DFT results

RPBE on rescaled r2SCAN geometries gives the chlorine-fluorine complex with each atom occupying its own ruthenium vacancy in an off-centre position in elemental ruthenium (space group P6$_{3}$/mmc) (96-site supercell, 2.94 Å apart, on lattice sites 3.79 Å apart, sharing no host neighbours, Cl beside 3 Ru, F beside 3 Ru) (remark: the same calculation in r2SCAN missed its lab check on indium's pairs in Cu and Ag; may include binding to the vacancies beside the guests) a binding energy of the complex (positive if association is favoured) of 0.226 eV.

PBEsol on rescaled r2SCAN geometries gives interstitial O paired with Mg substituting for Mo in molybdenum (space group Im$\bar{3}$m) (108-site supercell, 2.20 Å apart, sharing 4 host neighbours, O beside 5 Mo) (remark: not checked against measurements; the interaction reaches far, so further shells and periodic images may matter) a binding energy of the complex (positive if association is favoured) of 0.759 eV.